DFT results

Br + I system (two neutral atoms in free space), most stable electronic state found within the spin-unrestricted approach; scalar-relativistic r2SCAN; expectation value of S² (2.2 Å apart) 0.00; expectation value of S² (2.4 Å apart) 0.00
an isolated pair of neutral Au and Tl atoms, lowest electronic state found, spin-unrestricted; scalar-relativistic r2SCAN; expectation value of S² (0.45 Å apart) 2.01; expectation value of S² (0.5 Å apart) 1.00; expectation value of S² (0.6 Å apart) 2.01; expectation value of S² (0.7 Å apart) 2.01; expectation value of S² (0.8 Å apart) 2.01; expectation value of S² (0.9 Å apart) 2.01
Na + Kr system (two neutral atoms in free space), most stable electronic state found within the spin-unrestricted approach; scalar-relativistic r2SCAN; expectation value of S² (1.8 Å apart) 0.75; expectation value of S² (2 Å apart) 0.75; expectation value of S² (2.2 Å apart) 0.75; expectation value of S² (2.4 Å apart) 0.75; expectation value of S² (2.6 Å apart) 0.75; expectation value of S² (2.8 Å apart) 0.75
Ge + Y system (two neutral atoms in free space), most stable electronic state found within the spin-unrestricted approach; scalar-relativistic r2SCAN; expectation value of S² (0.3 Å apart) 0.75; expectation value of S² (0.35 Å apart) 0.76; expectation value of S² (0.4 Å apart) 1.07; expectation value of S² (0.45 Å apart) 0.75; expectation value of S² (0.5 Å apart) 0.76; expectation value of S² (0.6 Å apart) 3.76
Tc + Ru system (two neutral atoms in free space), most stable electronic state found within the spin-unrestricted approach; scalar-relativistic r2SCAN; expectation value of S² (0.7 Å apart) 8.75; expectation value of S² (0.8 Å apart) 3.80; expectation value of S² (0.9 Å apart) 3.79; expectation value of S² (1 Å apart) 3.77; expectation value of S² (1.1 Å apart) 3.76; expectation value of S² (1.2 Å apart) 3.76
Na + Y system (two neutral atoms in free space), most stable electronic state found within the spin-unrestricted approach; scalar-relativistic r2SCAN; expectation value of S² (1.8 Å apart) 2.06; expectation value of S² (2 Å apart) 2.10; expectation value of S² (2.2 Å apart) 2.13; expectation value of S² (2.4 Å apart) 2.15; expectation value of S² (2.6 Å apart) 2.18; expectation value of S² (2.8 Å apart) 2.19
K + Ni system (two neutral atoms in free space), most stable electronic state found within the spin-unrestricted approach; scalar-relativistic r2SCAN; expectation value of S² (1.1 Å apart) 0.75; expectation value of S² (1.2 Å apart) 0.75; expectation value of S² (1.3 Å apart) 0.75; expectation value of S² (1.4 Å apart) 0.75; expectation value of S² (1.5 Å apart) 0.76; expectation value of S² (1.6 Å apart) 0.76
Cu + Ir system (two neutral atoms in free space), most stable electronic state found within the spin-unrestricted approach; scalar-relativistic r2SCAN; expectation value of S² (1.4 Å apart) 0.00; expectation value of S² (1.5 Å apart) 0.00; expectation value of S² (1.6 Å apart) 2.02; expectation value of S² (1.8 Å apart) 2.02; expectation value of S² (2 Å apart) 2.02; expectation value of S² (2.2 Å apart) 2.02
O + Ni system (two neutral atoms in free space), most stable electronic state found within the spin-unrestricted approach; scalar-relativistic r2SCAN; expectation value of S² (0.4 Å apart) 2.05; expectation value of S² (0.45 Å apart) 2.05; expectation value of S² (0.5 Å apart) 2.04; expectation value of S² (0.6 Å apart) 2.03; expectation value of S² (0.7 Å apart) 2.01; expectation value of S² (0.8 Å apart) 2.01
Cl + Ge system (two neutral atoms in free space), most stable electronic state found within the spin-unrestricted approach; scalar-relativistic r2SCAN; expectation value of S² (0.2 Å apart) 0.75; expectation value of S² (0.25 Å apart) 0.75; expectation value of S² (0.3 Å apart) 0.75; expectation value of S² (0.35 Å apart) 0.75; expectation value of S² (0.4 Å apart) 0.77; expectation value of S² (0.45 Å apart) 0.76
an isolated pair of neutral Li and Br atoms, lowest electronic state found, spin-unrestricted; scalar-relativistic r2SCAN; expectation value of S² (0.35 Å apart) 0.00; expectation value of S² (0.4 Å apart) 0.00; expectation value of S² (0.45 Å apart) 0.00; expectation value of S² (0.5 Å apart) 0.00; expectation value of S² (0.6 Å apart) 0.00; expectation value of S² (0.7 Å apart) 0.00
Cs + Tl system (two neutral atoms in free space), most stable electronic state found within the spin-unrestricted approach; scalar-relativistic r2SCAN; expectation value of S² (1.5 Å apart) 2.01; expectation value of S² (1.6 Å apart) 2.01; expectation value of S² (1.8 Å apart) 2.01; expectation value of S² (2 Å apart) 2.01; expectation value of S² (2.2 Å apart) 2.01; expectation value of S² (2.4 Å apart) 2.01
an isolated pair of neutral Rb and Xe atoms, lowest electronic state found, spin-unrestricted; scalar-relativistic r2SCAN; expectation value of S² (1.3 Å apart) 3.76; expectation value of S² (1.4 Å apart) 0.83; expectation value of S² (1.5 Å apart) 1.08; expectation value of S² (1.6 Å apart) 0.75; expectation value of S² (1.8 Å apart) 0.75; expectation value of S² (2 Å apart) 0.75
Rh–Rh pair (neutral atoms, isolated), most stable electronic state found within the spin-unrestricted approach; scalar-relativistic r2SCAN; expectation value of S² (1.4 Å apart) 2.01; expectation value of S² (1.5 Å apart) 2.01; expectation value of S² (1.6 Å apart) 2.01; expectation value of S² (1.8 Å apart) 2.01; expectation value of S² (2 Å apart) 6.03; expectation value of S² (2.2 Å apart) 6.04
an isolated pair of neutral Ne and Cl atoms, lowest electronic state found, spin-unrestricted; scalar-relativistic r2SCAN; expectation value of S² (2.6 Å apart) 0.76; expectation value of S² (2.8 Å apart) 0.76
Ir + Au system (two neutral atoms in free space), most stable electronic state found within the spin-unrestricted approach; scalar-relativistic r2SCAN; expectation value of S² (1.6 Å apart) 2.10; expectation value of S² (1.8 Å apart) 2.16; expectation value of S² (2 Å apart) 2.04; expectation value of S² (2.2 Å apart) 2.03; expectation value of S² (2.4 Å apart) 2.03
an isolated pair of neutral K and Sb atoms, lowest electronic state found, spin-unrestricted; scalar-relativistic r2SCAN; expectation value of S² (0.25 Å apart) 1.00; expectation value of S² (0.3 Å apart) 0.00; expectation value of S² (0.35 Å apart) 2.00; expectation value of S² (0.4 Å apart) 2.01; expectation value of S² (0.45 Å apart) 2.01; expectation value of S² (0.5 Å apart) 2.02
Zn + Lu system (two neutral atoms in free space), most stable electronic state found within the spin-unrestricted approach; scalar-relativistic r2SCAN; expectation value of S² (2.4 Å apart) 0.96; expectation value of S² (2.6 Å apart) 0.93; expectation value of S² (2.8 Å apart) 0.92
an isolated pair of neutral Ar and Mn atoms, lowest electronic state found, spin-unrestricted; scalar-relativistic r2SCAN; expectation value of S² (0.2 Å apart) 0.75; expectation value of S² (0.25 Å apart) 0.77; expectation value of S² (0.3 Å apart) 0.77; expectation value of S² (0.35 Å apart) 0.95; expectation value of S² (0.4 Å apart) 0.75; expectation value of S² (0.45 Å apart) 0.75
Y + Au system (two neutral atoms in free space), most stable electronic state found within the spin-unrestricted approach; scalar-relativistic r2SCAN; expectation value of S² (0.35 Å apart) 2.01; expectation value of S² (0.4 Å apart) 2.01; expectation value of S² (0.45 Å apart) 6.01; expectation value of S² (0.5 Å apart) 6.01; expectation value of S² (0.6 Å apart) 6.01; expectation value of S² (0.7 Å apart) 2.10
an isolated pair of neutral Cd and Sb atoms, lowest electronic state found, spin-unrestricted; scalar-relativistic r2SCAN; expectation value of S² (1.4 Å apart) 0.76; expectation value of S² (1.5 Å apart) 0.76; expectation value of S² (1.6 Å apart) 0.76; expectation value of S² (1.8 Å apart) 0.76; expectation value of S² (2 Å apart) 0.76; expectation value of S² (2.2 Å apart) 0.76
H + F system (two neutral atoms in free space), most stable electronic state found within the spin-unrestricted approach; scalar-relativistic r2SCAN; expectation value of S² (0.25 Å apart) 0.00; expectation value of S² (0.3 Å apart) 0.00; expectation value of S² (0.35 Å apart) 0.00; expectation value of S² (0.4 Å apart) 0.00; expectation value of S² (0.45 Å apart) 0.00; expectation value of S² (0.5 Å apart) 0.00
Sn–Sn pair (neutral atoms, isolated), most stable electronic state found within the spin-unrestricted approach; scalar-relativistic r2SCAN; expectation value of S² (0.8 Å apart) 2.01; expectation value of S² (0.9 Å apart) 0.59; expectation value of S² (1 Å apart) 0.00; expectation value of S² (1.1 Å apart) 0.00; expectation value of S² (1.2 Å apart) 0.00; expectation value of S² (1.3 Å apart) 0.00
an isolated pair of neutral Be and S atoms, lowest electronic state found, spin-unrestricted; scalar-relativistic r2SCAN; expectation value of S² (1.3 Å apart) 0.00; expectation value of S² (1.4 Å apart) 0.00; expectation value of S² (1.5 Å apart) 0.00
Ni + Hg system (two neutral atoms in free space), most stable electronic state found within the spin-unrestricted approach; scalar-relativistic r2SCAN; expectation value of S² (0.35 Å apart) 2.01; expectation value of S² (0.4 Å apart) 2.01; expectation value of S² (0.45 Å apart) 0.00; expectation value of S² (0.5 Å apart) 0.00; expectation value of S² (0.6 Å apart) 0.00; expectation value of S² (0.7 Å apart) 0.00
Ti + Rb system (two neutral atoms in free space), most stable electronic state found within the spin-unrestricted approach; scalar-relativistic r2SCAN; expectation value of S² (2 Å apart) 3.79; expectation value of S² (2.2 Å apart) 3.80; expectation value of S² (2.4 Å apart) 3.81; expectation value of S² (2.6 Å apart) 3.82; expectation value of S² (2.8 Å apart) 3.83
Pd + Lu system (two neutral atoms in free space), most stable electronic state found within the spin-unrestricted approach; scalar-relativistic r2SCAN; expectation value of S² (0.8 Å apart) 3.75; expectation value of S² (0.9 Å apart) 3.75; expectation value of S² (1 Å apart) 0.77; expectation value of S² (1.1 Å apart) 0.76; expectation value of S² (1.2 Å apart) 0.77; expectation value of S² (1.3 Å apart) 0.81
H + Ba system (two neutral atoms in free space), most stable electronic state found within the spin-unrestricted approach; scalar-relativistic r2SCAN; expectation value of S² (0.6 Å apart) 0.76; expectation value of S² (0.7 Å apart) 0.76; expectation value of S² (0.8 Å apart) 0.76; expectation value of S² (0.9 Å apart) 0.76; expectation value of S² (1 Å apart) 0.75; expectation value of S² (1.1 Å apart) 0.75
an isolated pair of neutral P and K atoms, lowest electronic state found, spin-unrestricted; scalar-relativistic r2SCAN; expectation value of S² (0.15 Å apart) 2.00; expectation value of S² (0.2 Å apart) 2.00; expectation value of S² (0.25 Å apart) 2.00; expectation value of S² (0.3 Å apart) 2.00; expectation value of S² (0.35 Å apart) 0.00; expectation value of S² (0.4 Å apart) 0.00
Al + Te system (two neutral atoms in free space), most stable electronic state found within the spin-unrestricted approach; scalar-relativistic r2SCAN; expectation value of S² (1.8 Å apart) 0.76; expectation value of S² (2 Å apart) 0.76; expectation value of S² (2.2 Å apart) 0.76
an isolated pair of neutral Al and Rb atoms, lowest electronic state found, spin-unrestricted; scalar-relativistic r2SCAN; expectation value of S² (0.5 Å apart) 0.00; expectation value of S² (0.6 Å apart) 6.00; expectation value of S² (0.7 Å apart) 1.00; expectation value of S² (0.8 Å apart) 1.00; expectation value of S² (0.9 Å apart) 2.09; expectation value of S² (1 Å apart) 2.02
Mn + Kr system (two neutral atoms in free space), most stable electronic state found within the spin-unrestricted approach; scalar-relativistic r2SCAN; expectation value of S² (2 Å apart) 8.80; expectation value of S² (2.2 Å apart) 8.80; expectation value of S² (2.4 Å apart) 8.80; expectation value of S² (2.6 Å apart) 8.79; expectation value of S² (2.8 Å apart) 8.79; expectation value of S² (3 Å apart) 8.78